First-principles data

When a neutral Cu vacancy (next to 8 Al, 5 Cu and 1 Ni) in Ir2Ni3Cu3Al8 (P4mm) (32-atom cell) is calculated with BLYP, the D(E) averaged from about 0.4 eV below to about 0.4 eV above EF is 0.353 states/eV per atom.

We ran PBEsol on a neutral vacancy on the S sublattice (4-fold site) in iron sulfide (Fe3S8) (R-3) (simulation box of 33 atoms) and found that its D(E) averaged from about 0.4 eV below to about 0.4 eV above EF is 0.605 states/eV per atom, its electron spin polarization in an energy window around EF is -9.92 %, its total magnetic moment per cell is 4.219 μ_B and its maximum spin magnetic moment on a single atom is 0.495 μ_B.

When neutral antisite Rh on the Ru sublattice in RuRh2Al3 intermetallic (P4/mmm) (simulation box of 24 atoms) is calculated with HSEsol, the D(E) averaged from about 0.4 eV below to about 0.4 eV above EF is 0.154 states/eV per atom.

When Ga4PAsSb2 (R3m) is calculated with r2SCAN, the D(E) averaged from about 0.4 eV below to about 0.4 eV above EF is 0.037 states/eV per atom.

We ran r2SCAN+D3(BJ) on neutral antisite In on the Se sublattice (next to 1 Ge and 3 In) in SnGeIn4Se8 (R3m) (simulation box of 28 atoms) and found that its D(E) averaged from about 0.4 eV below to about 0.4 eV above EF is 0.238 states/eV per atom.

We ran r2SCAN on a Pt-for-Pd substitution (site 2 of 4) in V2Pd9Ni intermetallic (P4/mmm) (on 1 of 36 sublattice sites) and found that its D(E) averaged from about 0.4 eV below to about 0.4 eV above EF is 0.983 states/eV per atom, its electron spin polarization in an energy window around EF is 21.00 %, its total magnetic moment per cell is 16.67 μ_B and its maximum spin magnetic moment on a single atom is 1.549 μ_B.

We ran PBEsol on a neutral vacancy on the Mg sublattice (14-fold site) in Mg4Pt2PdAu intermetallic (R-3m) (simulation box of 32 atoms) and found that its D(E) averaged from about 0.4 eV below to about 0.4 eV above EF is 0.352 states/eV per atom.

We ran vdW-DF2 on CrB-type NbB (Cmcm) and found that its D(E) averaged from about 0.4 eV below to about 0.4 eV above EF is 0.254 states/eV per atom.